Calculated properties

crystal & space group & case & functional & remark & result \\
\hline
strontium sulfide SrS2 & I4/mcm & hydrogen at an interstitial site (H_i) & r²SCAN with HSE06 band edges & - & spectral width of the emission at room temperature (e⁻ capture, initial q = 0) 0.38 eV \\
trirutile ZnSb2O6 & - & antimony-site tungsten (WSb) & r²SCAN with HSE06 band edges & further charges may be stable & photoluminescence linewidth at room temperature for recombination of a valence-band hole with the defect in charge state 0 0.58 eV \\
4H-SiC & P63mc & carbon self-interstitial (C_i) & r²SCAN with HSE06 band edges & - & photoluminescence linewidth at room temperature for recombination of a valence-band hole with the defect in charge state 0 0.54 eV \\
silver phosphide AgP15 & P-1 & phosphorus-site germanium (GeP), Wyck. 2i, x/a = 0.37, y/b = 0.55, z/c = 0.63 & r²SCAN+rVV10 with HSE06 band edges & - & spectral width of the emission at room temperature (e⁻ capture, initial q = 0) 0.18 eV \\